[PBEsol on HSE06 geometries] 4H-carborundum, N_i center, 4H polytype, charge 0, spin 1/2, about Cs symmetry, nucleus: C with 4 Si at 1.85 to 1.90 Å, 2.78 Å from the atom with the most spin, mean of 4 alike: isotropic ¹³C hyperfine coupling constant = 15.7 MHz, axial component b of the carbon-13 hyperfine tensor (A∥ = a + 2b) = 2.91 MHz, spin density integrated over the atom's Voronoi cell = 0.028 electrons
[DD-PBE0 on HSE06 geometries] C [Fd-3m], F on C's site, charge +2, spin 1/2, about C3v symmetry, nucleus: C with 4 C at 1.53 to 1.55 Å, 2.53 Å from the atom with the most spin, mean of 3 alike, the higher in isotropic coupling's size of 2 such: isotropic ¹³C hyperfine coupling constant = 10.0 MHz, axial component b of the carbon-13 hyperfine tensor (A∥ = a + 2b) = 0.79 MHz, spin density integrated over the atom's Voronoi cell = 0.006 electrons